PBEsol on rescaled r²SCAN geometries gives the substitutional-interstitial Ru-H pair (Ru on the Mo site) in Mo (space group Im-3m, #229) (108-site supercell, pair separation 2.85 Å, 2 common host neighbors, H coordinated by 4 Mo) (remark: not checked against measurements) a binding energy (positive for attraction) of 0.001 eV.
r2SCAN meta-GGA gives the defect pair of interstitial nitrogen and off-center chlorine substituting for ruthenium in Ru (space group P6_3/mmc, #194) (96-site supercell, Cl–N distance 2.50 Å, no shared host neighbors, Cl coordinated by 3 Ru and N by 5 Ru) (remark: not checked against measurements; may include binding to the vacancy beside Cl; the interaction reaches far, so further shells and periodic images may matter) a binding energy (positive for attraction) of 1.074 eV.